DFT results

SevenNet-l3i5 (machine-learned potential) run on Ti2Mn2Ir2ZnAl (P-4m2), neutral Ti vacancy (site 2 of 2), 32-atom cell, from the pure elements finished: defect formation energy = 2.83 eV